Crystal  Space group  System  Functional  Remark  Result
MnRu₂Co₃  #12  -  PBEsol  doubtful  lowest Γ-point phonon frequency excluding acoustic modes (imaginary reported as negative) 131.4 cm⁻¹
GeGaBiSe  P3m1  -  r2SCAN+D3(BJ)  -  formation enthalpy -0.21 eV/atom
D022 NbPd₃  #139  (001)-plane biaxial strain: +2.4%, cell clamped out of plane  r²SCAN  -  average nearest-neighbor distance 2.827 Å; distance from niobium to the closest atom in its first coordination shell 2.827 Å; maximum distance from Nb to its first-shell neighbors 2.833 Å
Ru₂₁B₆Sn₂  #225  -  r²SCAN  -  density of states within about 0.4 eV of the Fermi energy 1.014 states/eV per atom
LiAlC  #194  -  r²SCAN  -  formation enthalpy -0.05 eV/atom
Pb2Cd2S3Se  R3m  on the lattice of Pb2Zn2S3Se  r²SCAN  -  orientationally averaged effective hole mass (harmonic average) 0.430 m_e
IrMn  #123  +1% (001) biaxial strain  PBEsol  -  out-of-plane strain ε_⊥ for the (001) orientation -0.825 %
CuRuAl₂  #123  -  MS-PBEl  -  density of states within about 0.4 eV of the Fermi energy 0.422 states/eV per atom